First-principles data

Calculations on fcc Al Σ3(111)[11̄0] symmetrical tilt grain boundary with Mg solute (substituting for Al 2.3 Å from the boundary plane, one solute atom per 0.83 nm²) with r²SCAN (remark: this method missed its lab check) yield a solute binding energy relative to a substitutional site in bulk Al, negative if bound of -0.03 eV.